With PBEsol (partly with r2SCAN force constants) + T-matrix and Boltzmann transport, we obtain for Pt substituting for C (PtC) in 4H-CSi (4H polytype, quasi-cubic (k) C site, charge +2, no free-carrier scattering, 1e20 defects/cm³, averaged over directions) (remark: the same calculation in r2SCAN missed its lab check on dopants that give free carriers; from a small supercell, whose images affect the defect strongly) a lattice thermal conductivity at 300 K with defect scattering from the mass difference only of 124 W/(m K).